* Ba4BiSb [P4/mmm, No. 123], m/n superlattice, m = 2, n = 2: SCAN (remark: doubtful: it includes the strain energy of another functional's geometry) ΔEf -0.94 eV/atom
* Fe2MnCoB4 [Pm, No. 6], m/n superlattice, m = 2, n = 2: PET-OMat-S (machine-learned potential) mean atomic volume 8.0 Å³/atom
* Cd2MnNiS4 [P3m1, No. 156], m/n superlattice, m = 2, n = 2: SevenNet-0 (machine-learned potential) ΔEf -0.46 eV/atom
* GdC [Fm-3m, No. 225]: PW91 (remark: doubtful) near-Fermi-level density of states (DOS, window half-width ≈ 0.4 eV) 0.931 states/eV per atom, spin polarisation near the Fermi level -36.97 %
* zirconium disulfide, 2D slab: r2SCAN+rVV10 (remark: doubtful: it includes the strain energy of another functional's geometry) ΔEf -1.79 eV/atom
* ordered Cd0.5Hg0.5S [P3m1, No. 156]: PET-OMat-S (machine-learned potential) mean atomic volume 26.6 Å³/atom
* GeC, sheet, two layers, parallel, C over Ge: SCAN (remark: doubtful) CBM depth below vacuum 2.93 eV
* BaCaNb2O6 [Amm2]: DFT-PBEsol (remark: doubtful) near-Fermi-level density of states (DOS, window half-width ≈ 0.4 eV) 0.245 states/eV per atom
* ordered TaNbCTe0.5S0.5 [Pmm2, No. 25], m/n superlattice, m = 1, n = 1: DFT-PBE mean atomic volume 15.0 Å³/atom
* HfSi2C3 [P63mc, No. 186]: PET-OMAD-S+D3(BJ) (machine-learned potential) mean atomic volume 11.9 Å³/atom
* ordered ZnTe0.25Se0.25S0.5 [P-4m2, No. 115], m/n superlattice, m = 3, n = 3: DFT-PBE crystallographic density Dx 4.761 g/cm^3, ⟨dNN⟩ 2.436 Å, a 4.042 Å, unit cell dimension c 34.08 Å, average distance from Se to its 4 nearest neighbors 2.478 Å, average distance from Te to its 4 nearest neighbors 2.615 Å
* Bi2Se2Te, 2D slab, parallel bilayer, Se-on-Te stacking: DFT (LDA) computed energy band gap 0.67 eV
* ordered Ba0.5Sr0.5TiO3 [Pmm2, No. 25], m/n superlattice, m = 1, n = 1: revPBE computed energy band gap 1.79 eV; vs expt.: Ba0.5Sr0.5TiO3 (alloy, Pm-3m): optical gap 3.05 eV (film, spin-coated at 5500 rpm on Si, annealed at 850 C, Tauc plot from reflectance)
* HgGeO3 [R-3c, No. 167]: MACE-MPA-0 (machine-learned potential) bulk modulus B0 167 GPa
* Ce2TeI2, sheet, two layers, turned 180°, I over I: PBE+D3(BJ) computed energy band gap 0.00 eV
* Pb [Fm-3m]: DFT (LDA) (remark: doubtful) near-Fermi-level density of states (DOS, window half-width ≈ 0.4 eV) 0.530 states/eV per atom
* ordered Ta0.5Nb0.5Re [C2/m, No. 12]: DFT-r2SCAN computed energy band gap 0.00 eV
* Al2LaSbO6 [P4/mmm, No. 123], m/n superlattice, m = 1, n = 1: PBEsol+D3(BJ) mean atomic volume 10.3 Å³/atom
* ordered Cs0.5Rb0.5CuS2 [C2/m, No. 12], m/n superlattice, m = 2, n = 2: PET-OMAD-S (machine-learned potential) ΔEf -0.57 eV/atom
* Na2BiSbS3Te [Cm, No. 8], m/n superlattice, m = 3, n = 3: PET-OMat-S (machine-learned potential) ΔEf -0.63 eV/atom
* B4AsPSb2 [R3m], 2 + 2 superlattice: revPBE harmonic average of the effective mass of holes over crystal directions 0.242 m_0
* indium monosulfide, 2D slab, 180°-twisted bilayer with S in the hollow position: HSE06@PBE CBM depth below vacuum 4.47 eV
* AgCu3Ni2AlSn [Pmm2, No. 25], m/n superlattice, m = 2, n = 2: r2SCAN+rVV10 (remark: doubtful: it includes the strain energy of another functional's geometry) ΔEf -0.07 eV/atom
* PtAu [P-6m2, No. 187]: AM05 (remark: doubtful: it includes the strain energy of another functional's geometry) ΔEf 0.07 eV/atom
* InBNAs [R3m, No. 160]: DFT-r2SCAN ΔEf -0.19 eV/atom
* ZrMoN2 [P-6m2]: DFT (LDA) ΔEf -1.29 eV/atom
* VNbO4 [I-4m2, No. 119]: DFT-PBEsol mean atomic volume 12.0 Å³/atom
* MnCoRu2O6 [R3, No. 146], m/n superlattice, m = 1, n = 1: PET-OMat-S (machine-learned potential) (remark: not the ground state) Voigt–Reuss–Hill shear modulus 57.17 GPa, Young's modulus (Voigt–Reuss–Hill average) 155.4 GPa, maximum zone-centre vibrational frequency of the computational cell 553.0 cm^-1
* bismuth telluride, 2D slab, bilayer, 180° twist, Te on top of Bi: DFT-HSE06 computed Eg (direct) 1.003 eV
* ordered WSi0.5Ge0.5 [Pmm2, No. 25]: PW91 mean atomic volume 15.8 Å³/atom
* Cu3TeSe [Pmm2], 3 + 3 superlattice: DFT-PBEsol ΔEf -0.07 eV/atom
* iridium oxide, 2D slab, bilayer, 0° twist, O atop O: r2SCAN+D3(BJ) workfunction 6.71 eV